formula & case & functional & remark & radial distance R of the 4 nearest P atoms from Cr [Å] \\
\hline
zinc-blende InP & substitutional Cr impurity at the In site (CrIn), uncharged, 3 unpaired e⁻ & HSE & its small supercell probably lowers the symmetry; rough, as its electronic state depends on the k-points & 2.42 \\